Computed values

the reaction Cu(CF3C(O)CC(CF3)O)(hfac)* → Cu(hfac)* + CF3C(O)CC(CF3)O* on Cu(111) (hfac: hexafluoroacetylacetonate) was studied in harmonic transition-state theory on rev-vdW-DF2 (remark: this method missed its lab check on barriers; the saddle has no imaginary mode on a rigid slab), where its decadic logarithm of the forward rate coefficient in s⁻¹ at 200 °C equals 10.8, its decadic logarithm of the forward rate coefficient in s⁻¹ at 300 °C equals 11.1, its decadic logarithm of the forward rate coefficient in s⁻¹ at 400 °C equals 11.2 and its log10 of the reverse rate constant in s⁻¹ at 300 °C, per site at unit coverages equals 11.7.
Within harmonic transition-state theory on rev-vdW-DF2, formation of cyclo[CH₂CH₂CH₂CHCH]* and H* from cyclo[CH₂CH₂CH₂CH₂CH]* on the IrAl(110) facet with Al/Ir termination (remark: this method missed its lab check on barriers) is found to have a decadic logarithm of the forward rate coefficient in s⁻¹ at 200 °C of 8.6, a decadic logarithm of the forward rate coefficient in s⁻¹ at 300 °C of 9.3, a decadic logarithm of the forward rate coefficient in s⁻¹ at 400 °C of 9.7 and a log10 of the reverse rate constant in s⁻¹ at 300 °C, per site at unit coverages of 1.8.
the reaction Rh(Cp)* + H* → Rh* + CpH* on Rh(211) was studied in harmonic transition-state theory on optB88-vdW//rev-vdW-DF2 (remark: the same calculation in rev-vdW-DF2 missed its lab check on barriers; only an estimate, as no saddle converged), where its log10 of the forward rate constant in site⁻¹ s⁻¹ at 200 °C and unit coverages equals 3.4, its log10 of the forward rate constant in site⁻¹ s⁻¹ at 300 °C and unit coverages equals 5.0, its log10 of the forward rate constant in site⁻¹ s⁻¹ at 400 °C and unit coverages equals 6.2 and its log10 of the reverse rate constant in s⁻¹ at 300 °C, per site at unit coverages equals 9.2.
Within harmonic transition-state theory on optB88-vdW//rev-vdW-DF2, the reaction CH3CH2CH2CH* → CH3CH2CH2C* + H* on Al-terminated γ-TiAl(110) (remark: the same calculation in rev-vdW-DF2 missed its lab check on barriers) is found to have a decadic logarithm of the forward rate coefficient in s⁻¹ at 200 °C of 9.8, a decadic logarithm of the forward rate coefficient in s⁻¹ at 300 °C of 10.5, a decadic logarithm of the forward rate coefficient in s⁻¹ at 400 °C of 10.9 and a log10 of the reverse rate constant in s⁻¹ at 300 °C, per site at unit coverages of 5.6.
Within harmonic transition-state theory on rev-vdW-DF2, the reaction MoCl5* + SiH3* → MoCl4* + SiH3Cl* on Si-terminated hexagonal MoSi2(10-11) (remark: this method missed its lab check on barriers; the surface itself rearranges; close to its periodic image, so may depend on the cell's size; only an estimate, as no saddle converged) is found to have a log10 of the forward rate constant in site⁻¹ s⁻¹ at 200 °C and unit coverages of 0.0, a log10 of the forward rate constant in site⁻¹ s⁻¹ at 300 °C and unit coverages of 2.3, a log10 of the forward rate constant in site⁻¹ s⁻¹ at 400 °C and unit coverages of 3.8 and a log10 of the reverse rate constant in s⁻¹ at 300 °C, per site at unit coverages of 3.7.
Within harmonic transition-state theory on RPBE//rev-vdW-DF2, the reaction CH3CH2OH* → CH3CHOH* + H* on Ru(0001) is found to have a decadic logarithm of the forward rate coefficient in s⁻¹ at 200 °C of 4.8, a decadic logarithm of the forward rate coefficient in s⁻¹ at 300 °C of 6.1, a decadic logarithm of the forward rate coefficient in s⁻¹ at 400 °C of 7.0, a log10 of the reverse rate constant in s⁻¹ at 300 °C, per site at unit coverages of 6.9 and a log10 of the reactive sticking probability at 300 °C of -10.3.
Within harmonic transition-state theory on r2SCAN+rVV10//rev-vdW-DF2, NbI₃_ads → NbI₂_ads + I_ads on silicon-terminated NbSi₂(10-12) (remark: the same calculation in rev-vdW-DF2 missed its lab check on barriers; the surface itself rearranges) is found to have a decadic logarithm of the forward rate coefficient in s⁻¹ at 200 °C of 8.3, a decadic logarithm of the forward rate coefficient in s⁻¹ at 300 °C of 9.1, a decadic logarithm of the forward rate coefficient in s⁻¹ at 400 °C of 9.6 and a log10 of the reverse rate constant in s⁻¹ at 300 °C, per site at unit coverages of 8.1.
the reaction Ti(CH3)2(Cp)* → Ti(CH3)2* + (Cp)* on Al-terminated Al3Ti(110) was studied in harmonic transition-state theory on rev-vdW-DF2 (remark: this method missed its lab check on barriers; only an estimate, as no saddle converged), where its decadic logarithm of the forward rate coefficient in s⁻¹ at 200 °C equals 0.9, its decadic logarithm of the forward rate coefficient in s⁻¹ at 300 °C equals 3.0, its decadic logarithm of the forward rate coefficient in s⁻¹ at 400 °C equals 4.5 and its log10 of the reverse rate constant in s⁻¹ at 300 °C, per site at unit coverages equals 6.1.
Within harmonic transition-state theory on optB88-vdW//rev-vdW-DF2, MoONCl₃* + H* → MoONCl₂* + HCl* on the Mo/N-terminated β-Mo₂N(001) surface (remark: the same calculation in rev-vdW-DF2 missed its lab check on barriers; the saddle is mainly another motion than the bond's breaking) is found to have a log10 of the forward rate constant in site⁻¹ s⁻¹ at 200 °C and unit coverages of -9.4, a log10 of the forward rate constant in site⁻¹ s⁻¹ at 300 °C and unit coverages of -5.2, a log10 of the forward rate constant in site⁻¹ s⁻¹ at 400 °C and unit coverages of -2.3 and a log10 of the reverse rate constant in s⁻¹ at 300 °C, per site at unit coverages of -1.6.
decomposition of surface-bound CH₃C(CH)OH to CH₃C(C)OH* and H* on Ru/Si-terminated CsCl-type RuSi (110) was studied in harmonic transition-state theory on optB88-vdW//rev-vdW-DF2 (remark: the same calculation in rev-vdW-DF2 missed its lab check on barriers), where its decadic logarithm of the forward rate coefficient in s⁻¹ at 200 °C equals 11.3, its decadic logarithm of the forward rate coefficient in s⁻¹ at 300 °C equals 11.6, its decadic logarithm of the forward rate coefficient in s⁻¹ at 400 °C equals 11.8 and its log10 of the reverse rate constant in s⁻¹ at 300 °C, per site at unit coverages equals 9.1.
the reaction Ni(acac)2* → Ni(CH3C(O)CHC(CH2)O)(acac)* + H* on Ni/Si-terminated NiSi(111) precovered with 2.6 Si per nm² (1.54 nm² cell, acac: acetylacetonate) was studied in harmonic transition-state theory on RPBE//rev-vdW-DF2 (remark: may be too fast, as any rise to the separated fragments isn't counted; the reactant is unbound in this method, so this means little), where its decadic logarithm of the forward rate coefficient in s⁻¹ at 200 °C equals -0.9, its decadic logarithm of the forward rate coefficient in s⁻¹ at 300 °C equals 1.4 and its decadic logarithm of the forward rate coefficient in s⁻¹ at 400 °C equals 3.1.
the surface reaction CH₃* → CH₂* + H* on the Si-terminated MnP-type RhSi(011) surface (axes b < a < c) was studied in harmonic transition-state theory on optB88-vdW//rev-vdW-DF2 (remark: the same calculation in rev-vdW-DF2 missed its lab check on barriers), where its decadic logarithm of the forward rate coefficient in s⁻¹ at 200 °C equals -0.9, its decadic logarithm of the forward rate coefficient in s⁻¹ at 300 °C equals 1.3, its decadic logarithm of the forward rate coefficient in s⁻¹ at 400 °C equals 2.9 and its log10 of the reverse rate constant in s⁻¹ at 300 °C, per site at unit coverages equals 8.7.
Within harmonic transition-state theory on RPBE//rev-vdW-DF2, the reaction Cu(iPr-amd)* + H* → Cu* + HiPr-amd* on Al-terminated θ-CuAl2(001) (HiPr-amd: N,N'-diisopropylacetamidine, iPr-amd: N,N'-diisopropylacetamidinate) (remark: the saddle is only one stage's, and another may be higher; DFT didn't follow the whole path) is found to have a log10 of the forward rate constant in site⁻¹ s⁻¹ at 200 °C and unit coverages of -2.5, a log10 of the forward rate constant in site⁻¹ s⁻¹ at 300 °C and unit coverages of 0.2 and a log10 of the forward rate constant in site⁻¹ s⁻¹ at 400 °C and unit coverages of 2.1.
the reaction CH3NHC* → CH3NC* + H* on Ni(111) was studied in harmonic transition-state theory on optB88-vdW//rev-vdW-DF2 (remark: the same calculation in rev-vdW-DF2 missed its lab check on barriers), where its decadic logarithm of the forward rate coefficient in s⁻¹ at 200 °C equals 0.1, its decadic logarithm of the forward rate coefficient in s⁻¹ at 300 °C equals 2.3, its decadic logarithm of the forward rate coefficient in s⁻¹ at 400 °C equals 3.8 and its log10 of the reverse rate constant in s⁻¹ at 300 °C, per site at unit coverages equals 1.0.
Al(CH₃)₂* + MoO₂Cl₂* → Al(CH₃)₂Cl* + MoO₂Cl* on Mo(321) was studied in harmonic transition-state theory on optB88-vdW//rev-vdW-DF2 (remark: the same calculation in rev-vdW-DF2 missed its lab check on barriers; the barrier may be too low, as DFT didn't follow the whole path; a much lower path may exist), where its log10 of the forward rate constant in site⁻¹ s⁻¹ at 200 °C and unit coverages equals -6.9, its log10 of the forward rate constant in site⁻¹ s⁻¹ at 300 °C and unit coverages equals -3.4, its log10 of the forward rate constant in site⁻¹ s⁻¹ at 400 °C and unit coverages equals -1.0 and its log10 of the reverse rate constant in s⁻¹ at 300 °C, per site at unit coverages equals -2.6.
Within harmonic transition-state theory on r2SCAN+rVV10//rev-vdW-DF2, the elementary step Al(iPr-MeAMD)(CH₃)* → Al(CH₃)* + iPr-MeAMD* over CoAl(110) with mixed Al/Co termination (iPr-amd: N,N'-diisopropylacetamidinate) (remark: the same calculation in rev-vdW-DF2 missed its lab check on barriers; the slab's lower magnetic state isn't used) is found to have a decadic logarithm of the forward rate coefficient in s⁻¹ at 200 °C of 8.0, a decadic logarithm of the forward rate coefficient in s⁻¹ at 300 °C of 8.5, a decadic logarithm of the forward rate coefficient in s⁻¹ at 400 °C of 8.9 and a log10 of the reverse rate constant in s⁻¹ at 300 °C, per site at unit coverages of 6.4.